Q: What does DFT-HSE06 give for Mg2GeSiN4 [Pc]?
A: The calculated least direct gap is 5.11 eV, the calculated band gap with spin-orbit coupling is 4.91 eV, the density is 3.83 g/cm³ and the energy above competing phases is 3 meV/atom.